First-principles data

With HSE06 on r²SCAN+rVV10 geometries, we obtain for polar orthorhombic (Pca21) HfO₂ with La on 6.25% of the cation sites and compensating vacancies on 1.56% of the O sites (uniform cation-plane-crossing switching path through Pbcm (oxygen crosses), (001) film, ε_biax = 0%, one quasirandom Hf₃₀La₂O₆₃ cell) a calculated band gap (at the transition state) of 5.0 eV.